Computed values

## chalcopyrite-type zinc tin antimonide
PBEsol results
volume: 31 Å³/atom

## MgZn₂O₃ [Fmmm]
PBEsol results
remark: doubtful: it relaxed to a cell whose proportions differ from the given one's by over 8%
volume: 10 Å³/atom